Calculated properties

With r²SCAN, we obtain for a neutral Li vacancy (6-fold site) in Li2NiO6I (R3) (40-atom cell) an average nearest-neighbor outward relaxation at the defect site of 0.069 Å and a maximum atomic displacement in the host lattice of 0.100 Å.

Calculations on a neutral vacancy on the indium sublattice in orthorhombic Mg<sub>2</sub>Rh<sub>3</sub>In (Cmmm) (54-atom simulation cell) with r²SCAN yield an average nearest-neighbor outward relaxation at the defect site of -0.079 Å and a maximum atomic displacement in the host lattice of 0.092 Å.

Calculations on neutral calcium on the indium site in orthorhombic Ca<sub>5</sub>InSi<sub>2</sub> (Fmmm) (32-atom simulation cell) with r²SCAN yield an average nearest-neighbor outward relaxation at the defect site of 0.206 Å and a maximum atomic displacement in the host lattice of 0.231 Å.

Calculations on a neutral vacancy on the tin sublattice (site 6 of 6) in trigonal Sn<sub>6</sub>Ge<sub>5</sub>Si (P3m1) (36-atom simulation cell) with r²SCAN yield an average nearest-neighbor outward relaxation at the defect site of -0.557 Å and a maximum atomic displacement in the host lattice of 0.616 Å.

With r²SCAN, we obtain for a neutral V vacancy in V3Mo5 (Im-3m) (32-atom cell) an average nearest-neighbor outward relaxation at the defect site of -0.047 Å and a maximum atomic displacement in the host lattice of 0.047 Å.

Calculations on a neutral vacancy on the molybdenum sublattice in tetragonal NbV<sub>2</sub>Mo (P4/mmm) (32-atom simulation cell) with r²SCAN yield an average nearest-neighbor outward relaxation at the defect site of -0.048 Å and a maximum atomic displacement in the host lattice of 0.049 Å.

Calculations on a neutral In-on-Ga antisite in InGa3Al2N6 (P31m) (36-atom cell) with HSE06 yield an average nearest-neighbor outward relaxation at the defect site of 0.147 Å and a maximum atomic displacement in the host lattice of 0.151 Å.

Calculations on neutral yttrium on the palladium site (next to 8 Pd and 4 Y) in tetragonal Y<sub>2</sub>Pd<sub>5</sub>Ag (I4/mmm) (32-atom simulation cell) with r²SCAN yield an average nearest-neighbor outward relaxation at the defect site of 0.087 Å and a maximum atomic displacement in the host lattice of 0.204 Å.

Calculations on a neutral vacancy on the scandium sublattice in a sheet of ScInS<sub>3</sub> (20-atom simulation cell) with HSE06 (remark: doubtful: the cell, or its vacuum, may be too small for this result) yield an average nearest-neighbor outward relaxation at the defect site of 0.335 Å and a maximum atomic displacement in the host lattice of 1.110 Å.

Calculations on neutral molybdenum on the niobium site in cubic NbVMo<sub>2</sub> (Fm-3m) (32-atom simulation cell) with r²SCAN yield an average nearest-neighbor outward relaxation at the defect site of -0.025 Å and a maximum atomic displacement in the host lattice of 0.025 Å.

Calculations on a neutral Ir vacancy (site 2 of 3) in Ti4Ir3 (P-1) (28-atom cell) with r²SCAN yield an average nearest-neighbor outward relaxation at the defect site of -0.034 Å and a maximum atomic displacement in the host lattice of 0.169 Å.

With r²SCAN, we obtain for a neutral Au vacancy in Cs4AuCuAs2 (C2/m) (32-atom cell) an average nearest-neighbor outward relaxation at the defect site of -0.034 Å and a maximum atomic displacement in the host lattice of 0.418 Å.

Calculations on a neutral Hg vacancy in Hg2NbF6 (P-31m) (27-atom cell) with r²SCAN yield an average nearest-neighbor outward relaxation at the defect site of 0.148 Å and a maximum atomic displacement in the host lattice of 0.621 Å.

With PBEsol, we obtain for neutral phosphorus on the indium site (site 2 of 3) in orthorhombic In<sub>3</sub>GaP<sub>4</sub> (I2<sub>1</sub>2<sub>1</sub>2<sub>1</sub>) (32-atom simulation cell) an average nearest-neighbor outward relaxation at the defect site of -0.142 Å and a maximum atomic displacement in the host lattice of 0.161 Å.

Calculations on a neutral vacancy on the iodine sublattice (2-fold site) in rhombohedral Zr<sub>6</sub>CI<sub>12</sub> (R-3) (38-atom simulation cell) with HSE06 yield an average nearest-neighbor outward relaxation at the defect site of 0.023 Å and a maximum atomic displacement in the host lattice of 0.157 Å.

With r2SCAN+D3(BJ), we obtain for a neutral Se vacancy (site 6 of 7) in In2Ga6Se7S (P3m1) (48-atom cell) an average nearest-neighbor outward relaxation at the defect site of -0.350 Å and a maximum atomic displacement in the host lattice of 0.351 Å.

Calculations on a neutral vacancy on the nitrogen sublattice (next to 1 Mo, 2 Ti and 3 Zr) in triclinic Zr<sub>3</sub>TiMo<sub>2</sub>N<sub>6</sub> (P-1) (36-atom simulation cell) with r²SCAN yield an average nearest-neighbor outward relaxation at the defect site of 0.027 Å and a maximum atomic displacement in the host lattice of 0.140 Å.

Calculations on neutral silver on the gold site in cubic CaYAuAg (F-43m) (32-atom simulation cell) with r²SCAN yield an average nearest-neighbor outward relaxation at the defect site of 0.035 Å and a maximum atomic displacement in the host lattice of 0.048 Å.

With r²SCAN, we obtain for a neutral vacancy on the lithium sublattice in cubic LiBa<sub>2</sub>PtO<sub>6</sub> (Fm-3m) (40-atom simulation cell) an average nearest-neighbor outward relaxation at the defect site of 0.037 Å and a maximum atomic displacement in the host lattice of 0.037 Å.

Calculations on a neutral vacancy on the magnesium sublattice (site 3 of 3) in tetragonal SrMg<sub>6</sub>Sn<sub>2</sub> (P4/mmm) (36-atom simulation cell) with r²SCAN yield an average nearest-neighbor outward relaxation at the defect site of -0.050 Å and a maximum atomic displacement in the host lattice of 0.180 Å.

Calculations on neutral vanadium on the tantalum site in rhombohedral V<sub>2</sub>NbTa<sub>2</sub>C<sub>5</sub> (R-3m) (40-atom simulation cell) with r²SCAN yield an average nearest-neighbor outward relaxation at the defect site of -0.035 Å and a maximum atomic displacement in the host lattice of 0.121 Å.

With r²SCAN, we obtain for a neutral In-on-Rb antisite in RbIn4 (I4/mmm) (25-atom cell) an average nearest-neighbor outward relaxation at the defect site of -0.028 Å and a maximum atomic displacement in the host lattice of 0.083 Å.

Calculations on a neutral vacancy on the silicon sublattice (next to 8 Nb and 2 Si) in monoclinic Nb<sub>4</sub>VSi<sub>3</sub> (C2/c) (32-atom simulation cell) with r²SCAN yield an average nearest-neighbor outward relaxation at the defect site of -0.034 Å and a maximum atomic displacement in the host lattice of 0.074 Å.

Calculations on neutral aluminum on the arsenic site (next to 2 Al and 2 In) in triclinic In<sub>4</sub>AlP<sub>2</sub>As<sub>3</sub> (P1) (30-atom simulation cell) with r²SCAN yield an average nearest-neighbor outward relaxation at the defect site of 0.039 Å and a maximum atomic displacement in the host lattice of 0.144 Å.

Calculations on a neutral vacancy on the bromine sublattice (next to 1 Mn and 2 V) in monoclinic V<sub>2</sub>MnBr<sub>6</sub> (C2/m) (27-atom simulation cell) with r2SCAN+rVV10 (remark: not the ground state) yield an average nearest-neighbor outward relaxation at the defect site of -0.015 Å and a maximum atomic displacement in the host lattice of 0.110 Å.

Calculations on a neutral C vacancy (next to 1 Cr and 5 Ti) in CrTi3C2N2 (P4mm) (32-atom cell) with r²SCAN yield an average nearest-neighbor outward relaxation at the defect site of 0.079 Å and a maximum atomic displacement in the host lattice of 0.133 Å.

With r²SCAN, we obtain for neutral copper on the silver site in rhombohedral AgCu<sub>6</sub> (R-3) (28-atom simulation cell) an average nearest-neighbor outward relaxation at the defect site of -0.058 Å and a maximum atomic displacement in the host lattice of 0.064 Å.

Calculations on a neutral vacancy on the chlorine sublattice (site 2 of 2) in rhombohedral Na<sub>2</sub>AgPbCl<sub>6</sub> (R3) (30-atom simulation cell) with r²SCAN yield an average nearest-neighbor outward relaxation at the defect site of 0.130 Å and a maximum atomic displacement in the host lattice of 0.431 Å.

With r²SCAN, we obtain for neutral rhodium on the hafnium site in tetragonal HfTiMnRh (P4mm) (32-atom simulation cell) an average nearest-neighbor outward relaxation at the defect site of -0.029 Å and a maximum atomic displacement in the host lattice of 0.126 Å.

Calculations on a neutral vacancy on the indium sublattice (next to 3 As and 1 P) in orthorhombic In<sub>2</sub>PAs (Pca2<sub>1</sub>) (32-atom simulation cell) with r²SCAN yield an average nearest-neighbor outward relaxation at the defect site of -0.369 Å and a maximum atomic displacement in the host lattice of 0.822 Å.

With r²SCAN, we obtain for a neutral Co vacancy in Ti3WCo2 (P4/mmm) (24-atom cell) an average nearest-neighbor outward relaxation at the defect site of -0.023 Å and a maximum atomic displacement in the host lattice of 0.069 Å.

With r²SCAN, we obtain for neutral aluminum on the copper site (next to 8 Cu) in orthorhombic VCu<sub>5</sub>Al<sub>2</sub> (Pmmm) (32-atom simulation cell) an average nearest-neighbor outward relaxation at the defect site of -0.005 Å and a maximum atomic displacement in the host lattice of 0.038 Å.